Task: estimate the AM05 result for L21 HfNi$_2$Ga(110) surface (t$_{film}$ = 8.5 Å).
Answer: electron work function 3.71 eV

Task: estimate the r²SCAN+SOC result for neutral V$_\text{Zr}$ in tetragonal intermetallic Y$_3$ZrRh$_4$ (space group P4/mmm, No. 123) (simulation box of 32 atoms).
Answer: density of states within about 0.4 eV of the Fermi energy 0.477 states/eV per atom

Task: estimate the DD-r²SCANH result for C$_\text{O}$ (site 2 of 4) in monoclinic calcium aluminum oxide (CaAl$_2$O$_4$) (space group P2$_1$/m, No. 11) (1 in every 32 substituted).
Answer: calculated widest band gap in the vicinity of the Fermi level 4.363 eV, calculated occupied-unoccupied gap 4.363 eV, net spin magnetic moment per cell 2 μB and maximum spin magnetic moment on a single atom 1.083 μB

Task: estimate the HSE06 result for the (11$\bar{2}$0) surface plane of trigonal hafnium tantalum niobium nitride (HfTa$_2$NbN$_4$) (space group P3m1, No. 156) (t$_{film}$ = 7.5 Å) (remark: doubtful: it includes the strain energy of another functional's geometry).
Answer: surface formation energy 2.73 J m-2

Task: estimate the vdW-DF2 result for a two-dimensional crystal of monoclinic niobium tungsten molybdenum sulfide (Nb$_2$WMo$_2$S$_{10}$) (space group Cm, No. 8) (1 monolayer).
Answer: electron work function 6.04 eV

Task: estimate the r²SCAN+D3(BJ)+SOC result for neutral Nb$_\text{Ir}$ in tetragonal intermetallic Nb$_2$IrRh (space group P4/mmm, No. 123) (simulation box of 32 atoms).
Answer: density of states within about 0.4 eV of the Fermi energy 0.732 states/eV per atom

Task: estimate the EV93 result for the (001) surface of Li2O (space group Pnma) (14.6 Å film).
Answer: electron affinity 1.14 eV

Task: estimate the r2SCAN result for orthorhombic Ag2 As1 S4 Tl1(010) surface (space group I222, No. 23) (t$_{film}$ = 16.9 Å).
Answer: surface formation energy 0.19 J m-2

Task: estimate the PBEsol result for hexagonal Ge1 Nb3 Si2 Ti3(10$\bar{1}$0) surface (space group P$\bar{6}$2m, No. 189) (t$_{film}$ = 11.8 Å).
Answer: electron work function 4.24 eV

Q: What does MS-B86bl give for tetragonal intermetallic Ir$_2$Pt(100) surface (space group I4/mmm, No. 139) (t$_{film}$ = 9.6 Å)?
A: The electron work function is 4.91 eV.

Task: estimate the HSEsol result for the (100) surface plane of tetragonal silver copper indium selenide (AgCuIn$_2$Se$_4$) (space group I$\bar{4}$2m, No. 121) (t$_{film}$ = 8.9 Å).
Answer: valence band maximum below the vacuum level 6.19 eV

Q: What does MACE-MPA-0 (machine-learned potential) give for neutral N$_\text{i}$ in monoclinic intermetallic TiAl$_7$ (space group P2/m, No. 10) (supercell size: 32 atoms, chemical potential limit: Ti-rich)?
A: The defect formation enthalpy ΔH$_f$ is -1.45 eV.

Task: estimate the MS-PBEl result for monoclinic LiBaPO$_4$.
Answer: calculated widest band gap in the vicinity of the Fermi level 5.438 eV and calculated occupied-unoccupied gap 5.438 eV

Task: estimate the PBEsol result for the (11-20) surface of CuCrS2 (space group R3m) (6.9 Å film).
Answer: mean nearest-neighbour distance 2.233 Å, slab thickness between the outermost nuclei 5.460 Å and separation of the closest pair of atoms 2.181 Å

Q: What does r2SCAN give for neutral V$_\text{P}$ in monoclinic La6 P2 Rh1 S3 (space group C2/m, No. 12) (simulation box of 36 atoms)?
A: The mean outward displacement of first-shell atoms from the defect site is 0.048 Å and the displacement d$_{max}$ of the most displaced host atom is 0.097 Å.

Q: What does r2SCAN give for trigonal C2 Mo3 N2 Ru1 (space group P$\bar{3}$m1, No. 164)?
A: The cell length a is 2.893 Å and the length of lattice vector c is 11.18 Å.

Q: What does r2SCAN give for monoclinic intermetallic Ca$_2$Au$_2$Al(100) surface (space group C2/c, No. 15) (t$_{film}$ = 9.8 Å) (remark: doubtful)?
A: The electron work function is 2.79 eV.

Task: estimate the MS-PBEl result for tetragonal intermetallic MgNi$_2$Ga(110) surface (space group P4/mmm, No. 123) (t$_{film}$ = 8.3 Å).
Answer: electron work function 4.17 eV

Q: What does HSE06 give for the (010) surface plane of monoclinic tungsten aluminum oxide (WAlO$_4$) (space group P2$_1$/c, No. 14) (t$_{film}$ = 6.8 Å)?
A: The calculated energy band gap is 0.00 eV.

Task: estimate the PBEsol result for a neutral Ra vacancy in LiRaAgAs2 (space group I-4m2) (25-atom cell).
Answer: density of states within about 0.4 eV of the Fermi energy 0.246 states/eV per atom

Q: What does vdW-DF3-opt2 give for tetragonal intermetallic Ti$_3$MoCu$_2$ (space group P4/mmm, No. 123)?
A: The volume is 14.6 Å³ per atom.

Q: What does PET-OMat-S (machine-learned potential) give for Ti3InAl4N8 (space group P3m1)?
A: The elastic modulus C$_{44}$ is 65.30 GPa, the ω$_{max}$(Γ) of the simulation cell is 677.8 cm⁻¹, the TiAlN$_2$–InAlN$_2$ mixing energy (P3m1 endmembers as reference) is 40.58 meV atom⁻¹, the ν (Hill average) is 0.303, the longitudinal sound velocity v$_l$ (polycrystalline) is 8.073 km/s and the polycrystalline shear wave velocity is 4.293 km/s.

Task: estimate the N12-SX result for the (001) surface of Ba4PbAt4 (space group C2/m) (10.6 Å film) (remark: doubtful: it includes the strain energy of another functional's geometry).
Answer: surface formation energy 0.07 J m-2

Q: What does r²SCAN+D3(BJ) give for hexagonal Bi1 C2 Ga1 Sc4(11$\bar{2}$0) surface (space group P$\bar{6}$m2, No. 187) (t$_{film}$ = 5.0 Å)?
A: The electron work function is 3.51 eV.